First-principles data

4H-SiC [#186], interstitial phosphorus atom, 4H, q = +3, n$_{def}$ = 1×10²⁰ cm⁻³, T = 300 K, RTA without phonon-carrier scattering by HSE06 (partly with r2SCAN force constants) + T-matrix and Boltzmann transport (remark: the same calculation in r2SCAN missed its lab check on dopants that give free carriers; the defect's scattering is probably a little low; from a small supercell, whose images affect the defect strongly) → upper cutoff frequency for 50% of the cumulative phonon thermal conductivity 3.5 THz, phonon MFP Λ at κ$_{cum}$/κ$_L$ = 50% 1400 nm